DFT results

| formula | space group | functional | result |
|---|---|---|---|
| C3H10HgI3N | P21/c | r2SCAN+rVV10 | mean Bader charge (N) -1.08 e; mean Bader charge (H) 0.11 e; mean Bader charge (Hg) 0.43 e; mean Bader charge (C) 0.24 e; mean Bader charge (I) -0.40 e |
| orthorhombic chromium(II) iodide | - | r2SCAN+U+rVV10 shifted to the HSE06 gap | refractive index at long wavelengths 2.16; electronic permittivity 4.69; refractive index at 589 nm 2.29; birefringence at long wavelengths 0.145; birefringence at 589 nm 0.142; onset of direct absorption at 1 per μm 2.61 eV |